| crystal | symmetry | theory | average volume per atom [A^3/atom] |
|---|---|---|---|
| BSb3N | P321 | r²SCAN | 23.8 |
| Cu5AlTe4 | #121 | r²SCAN+rVV10 | 22.1 |